Simulation summary

| Formula | System | Functional | Remark | ΔΔE_TS (covered − clean, each vs. gas phase) [eV] |
|---|---|---|---|---|
| reaction Rh(cod)(Cp)* + O* → Rh(cyclo[CH2CH2CHCHCH2CHCHCH])(Cp)* + OH* on Rh(111) precovered with 5.1 O per nm² | 1.57 nm² cell, cod: 1,5-cyclooctadiene | optB88-vdW//rev-vdW-DF2 | the same calculation in rev-vdW-DF2 missed its lab check on clean surfaces' barriers; the clean surface's cell may differ in width; it binds differently on the clean surface | 0.46 |
| reaction Cu(dmap)2* → Cu(dmap)* + dmap* on Al-terminated θ-CuAl2(001) precovered with 1.1 dmap per nm² | 1.83 nm² cell, dmap: 1-dimethylamino-2-propoxide | r²SCAN+rVV10//rev-vdW-DF2 | the same calculation in rev-vdW-DF2 missed its lab check on clean surfaces' barriers; the surface itself rearranges; it binds differently on the clean surface | 0.59 |